Computed values

According to r²SCAN+rVV10, a free-standing (110) film of 6 cation layers cut from tetragonal (P42/nmc) ZrO2 (indexed on a 3.6 × 3.6 × 5.2 Å cell, bare) (remark: not checked against measurements; it may have no barrier to the lower form; only metastable) has a surface stress σs parallel to the 5.08 Å side of the cell (+ tensile, − compressive) of 3.92 N/m, a surface stress perpendicular to the 5.08 Å cell edge (tensile positive) of 6.22 N/m and a surface shear stress magnitude along the 5.08 Å cell vector of 0.03 N/m.